First-principles data

[r²SCAN+rVV10] ramsdellite MnO2 (Pnma, orthorhombic): shear modulus μ = 90 GPa, elastic modulus (E) = 226 GPa
[r²SCAN+rVV10] CuY6Cs5Se12 (P-62m, hexagonal): shear modulus μ = 19 GPa, elastic modulus (E) = 48 GPa
[r²SCAN+rVV10] Ga2CdSe4 (Pc, monoclinic): shear modulus μ = 21 GPa, elastic modulus (E) = 54 GPa
[r²SCAN] Co2ZnN2 (P-3m1, trigonal): shear modulus μ = 72 GPa, elastic modulus (E) = 194 GPa
[r²SCAN] Ta3Zr13N16 (Pm-3m, cubic): shear modulus μ = 145 GPa, elastic modulus (E) = 370 GPa
[r²SCAN] Al7Pd16Th6 (Fm-3m, cubic): shear modulus μ = 45 GPa, elastic modulus (E) = 120 GPa
[r²SCAN+rVV10] BiRu3Sb5 (Pc, monoclinic): shear modulus μ = 86 GPa, elastic modulus (E) = 209 GPa
[r²SCAN] Na3LiMg(SO4)3 (Ia-3): shear modulus μ = 33 GPa, elastic modulus (E) = 85 GPa